Computed values

| compound | symmetry | system | method | remark | result |
|---|---|---|---|---|---|
| CH3C(O)CHCHCHCH* → CH2C(O)CHCHCHCH* + H* on Pt(111) | - | - | rev-vdW-DF2 | - | breaking C-H bond distance at the TS 1.50 Å; TS imaginary mode frequency with a frozen slab (absolute value) 829 1/cm; q_Bader(ads) at the TS 0.09 e; ZPE difference between transition state and initial state -0.14 eV |
| a-GaZnO (Ga:Zn = 5:1) | - | O atom (neighbours Ga at 1.83 Å (which has 4 O), Ga at 1.87 Å (5 O), Ga at 1.88 Å (4 O)), defect-free, quenched sample 4, 1 eV broadening, energy scale calibrated to ZnO's measured peak | r²SCAN with half a core hole | such values missed their lab check; a learned potential made the glass | leading-edge position of the O K-edge XAS at σ_abs = 0.25 Mb 533.52 eV; spectral centroid Ec of the oxygen K-edge absorption in the range 528 to 548 eV 539.41 eV; energy of the absorption maximum in the single-peaked O K-edge spectrum 536.6 eV |
| cobalt replacing nickel at a Σ5 (210)[001] symmetrical tilt boundary in CsCl-structured NiAl | - | 2.73 solute atoms per nm² | PBEsol | the solute's site lies off the boundary plane; the functionals differ on the solute's moment | Co solute magnetic moment 0.00 Bohr magnetons |
| amorphous mixed oxide of indium, gallium and zinc in the atomic proportions 1:3:2 | - | Ga atom (bonded to 4 O; 3.86 Å from the defect) at interstitial H (charge -1; as H on metal; nearest metals Zn at 1.7 Å, Zn at 1.7 Å, Ga at 2.6 Å, Ga at 3.0 Å and Zn at 3.6 Å) | r2SCAN | not checked against measurements; a learned potential made the glass; usually not the lowest form at this charge; without the cell's charged background, about 0.2 eV higher per unit of positive charge; with the core hole its sign may differ | initial-state Ga 1s core-level binding energy shift relative to the Ga average in the defect-free film 0.18 eV; change in the atom's initial-state Ga 1s binding energy on introducing the defect -0.03 eV |
| HfB2 | P6/mmm | solute Mo atoms, rich limits set by the pure elements or spontaneous vacancies, ignoring other compounds | RPBE on r²SCAN geometries | not checked against measurements; may not be converged with the cell's size; this route is in doubt | equilibrium interstitial diffusion activation energy Q in the Hf-rich limit, measured from its lowest-energy site 12.32 eV; equilibrium interstitial diffusion activation energy Q in the B-rich limit, measured from its lowest-energy site 15.26 eV |
| amorphous mixed oxide of indium, gallium and zinc in the atomic proportions 1:4:1 | - | O atom (bonded to 3 Ga and 1 Zn at 1.85 to 2.20 Å), defect-free, quenched sample 5 | HSE06 on r²SCAN geometries | such values missed their lab check; a learned potential made the glass | ¹⁷O C_Q 4.08 MHz |
| amorphous In2O3 | - | O atom (bonded to 4 In; 2.71 Å from the defect) at an O vacancy (charge +2; the missing O was bonded to 4 In; nearest metals In at 2.2 Å, In at 2.6 Å, In at 2.7 Å, In at 2.8 Å and In at 3.6 Å) | HSE06 on r²SCAN geometries | such values missed their lab check; a learned potential made the glass; includes a lasting rearrangement of the glass | ¹⁷O C_Q 2.88 MHz |
| a free-standing (101) film of 6 cation layers cut from anatase (I41/amd) TiO2 | - | 2×1 cell, bare, doped with 1 Si for Ti per 39 Å² cell, dopants in the middle layers | PBEsol on r²SCAN+rVV10 geometries | not checked against measurements | solution energy (taking up α-cristobalite and giving off rutile TiO2) 0.738 eV per Si; magnitude of the doping-induced change in the vacuum-level step 0.03 eV |
| F2 adsorbed on GaN(0001), with NH2 on three in four of the top Ga atoms and NH3 on the rest | - | coverage 0.95 per nm², intact | r²SCAN+rVV10 | the slab has an unscreened polarization field; at best metastable, as a reacted form is lower in r2SCAN+rVV10 | shortest non-bonded adsorbate F to surface N distance 2.53 Å; largest Δd(F-F) on adsorption 0.033 Å |
| interstitial rhodium impurity in amorphous hydrogenated silicon-rich nitride (SiN:H, 13% H) | - | charge -1, Fermi level at mid-gap, mean over cells' lowest sites | r2SCAN | not checked against measurements; the glass is a bond-switching model | solution energy relative to bulk Rh 0.21 eV; dissolution energy with respect to a free Rh atom -5.19 eV |
| Si(110):H (1 H per top Si) | - | etch step (*Si)(*SiH)2SiH + Br(g) → (*Si)(*SiH)2Si• + HBr(g) (Br• taking H), 1.25 nm² cell | HSE06-D3(BJ)//r²SCAN+rVV10 with a CCSD(T) cluster correction | not checked against measurements; without the halogen atom's spin-orbit coupling | ΔE (separated reactants → separated products) -0.39 eV; energy of the adsorbed products relative to the separated reactants -0.52 eV |
| second transition state for cleavage of the Si-N bond in the silicon nitride cluster model Si(OH)3-NH2 by aqueous HF2⁻ | - | no further explicit waters, etchant at 1 mol/L, associative path; at this point: H transfer | B3LYP-D4/C-PCM | - | Si-N bond distance (bond to the leaving group) 1.743 Å; imag. freq. (abs. value) 538 1/cm |
| cubic diamond (C) | - | complex of H in an interstitial position and substitutional Mg, net spin 1 μB at charge 0 and 0 μB at charge -1 | r2SCAN | - | ΔQ (0/-1) 0.32 amu^½ Å; maximum atomic displacement between charge states 0 and -1 0.10 Å |
| regular Si-Si bond + F, near the SiO2/Si0.5Ge0.5(001) interface (Si0.5Ge0.5 relaxed) | - | 0.7 Å into the Si0.5Ge0.5 from interface 2 | TASK | one site in one model; a metastable level in HSE06; the passivant doesn't stay bonded at the defect; the same calculation in HSE06 missed its lab check | defect transition level (0/-1) above EV of Si0.5Ge0.5 0.18 eV |
| a-InZnO (In:Zn = 5:1) | - | O atom (neighbours In at 2.10 Å (which has 5 O), In at 2.11 Å (6 O), In at 2.14 Å (5 O), In at 2.34 Å (6 O); 2.11 Å from the defect) at an O vacancy (charge +2; the missing O was bonded to 4 In; nearest metals In at 2.1 Å, In at 2.4 Å, In at 2.6 Å, In at 3.1 Å and In at 3.1 Å) | r²SCAN ΔSCF | not checked against measurements; a learned potential made the glass; without the cell's charged background, about 0.2 eV higher per unit of positive charge | O 1s XPS binding energy shift vs. the mean over O atoms in the defect-free film 0.72 eV |
| α-Al2O3 | R-3c | Si at the Al position, net spin 1 μB at charge 0 and 0 μB at charge -1, in a metastable form at charge 0 | HISS | it has rearranged away from the named sites; one charge is never the lowest (negative U); such values missed their lab check | PL FWHM (0 K, hole capture, initial charge -1) 0.89 eV |
| α-MoTe2 | - | Br at the Te position | HSE06 | - | nearest-neighbour Br–Mo distance, charge state 0 2.59 Å; Br off-site displacement, q = 0 0.18 Å; nearest-neighbour Br–Mo distance, charge state -1 2.66 Å; Br off-site displacement, q = -1 0.19 Å |
| near-interface oxygen vacancy in a-La2O3/a-SiO2 | - | 1.2 Å into the amorphous SiO2 from interface 1, total charge 0, reaction: Si-Si + HF → Si-F + H-Si | r²SCAN+rVV10 | one path at one site in one model; may include a change elsewhere in the stack; the products have a lower arrangement; not checked against measurements | FS energy referenced to the separated reactants, neutral site and gas-phase HF -1.90 eV |
| hafnon (HfSiO4) | - | complex of Ti at the Hf position and P at the Si position, charge 0, spin 1/2, about C2v symmetry, nucleus: Hf with 8 O at 2.11 to 2.27 Å, 3.71 Å from the atom with the most spin, mean of 2 alike | PBEsol on HSE06 geometries | - | integrated spin magnetization in the atom's Voronoi volume 0.006 electrons |
| bare Al(111) | - | F atom (in F3S, which has no bond to the surface; bonded to S; F-S 1.68 Å) of reacted SF6 (split into F3S (with no bond to the surface) and 3 × F (on Al)), coverage 0.91 per nm² | PBEsol ΔSCF on r²SCAN+rVV10 geometries | its lab check passed, but had no case like this; other products may be lower; a charge-transfer final state, so the main line may lie higher | F 1s binding energy (referenced to the Fermi level, calibrated to one measured line) 684.21 eV |
| cyclo[CH2CH2CHCHCH] adsorbed on Al/Cu-terminated θ-CuAl2(101) | - | - | RPBE//rev-vdW-DF2 | the same calculation in rev-vdW-DF2 missed its lab check | formation energy relative to CH4(g) and H2(g) 6.15 eV |
| SiO2-capped Si0.75Ge0.25(110) pseudomorphically strained to silicon | - | O atom (bonded to 2 Si at 1.62 to 1.66 Å with an angle of 142°; 3.3 Å from the defect's centre; 0.9 Å into the amorphous SiO2 from the interface) at a Si dangling bond (backed by three Si, a centre of the Pb family) (charge 0; spin moment 1 μB; 0.8 Å into the Si0.75Ge0.25 from the interface) in a stack | HSE06 | one small model of the interface | IAO partial charge on O in the ground state -0.90 e |
| TaF4–F bond-breaking step TaF5* → TaF4* + F* on Si-terminated TaSi2(10-12) with 3.9 N(CH3)2 nm⁻² preadsorbed | - | 1.53 nm² cell | RPBE//rev-vdW-DF2 | the layer rearranges into a higher form than its reference, and a lower one may exist | transition-state energy referenced to the vapor-phase reactant 3.08 eV |
| Ta-doped β-Ga2O3 (C2/m, 2.5% of Ga sites substituted, 9.5×10²⁰ cm⁻³) | - | periodic array of neutral dopants, site beside 6 O, at the undoped r2SCAN lattice, site symmetry m | r2SCAN | not checked against measurements | SOC-induced change in EF − E_CBM (undoped host, rigid-band approximation, same electron concentration) 0.000 eV |